DFT results

* orthorhombic Pb4BaS5 (Immm, no. 71): r2SCAN+rVV10 mean Bader charge (Ba) 1.45 e, mean Bader charge (Pb) 1.05 e, mean Bader charge (S) -1.13 e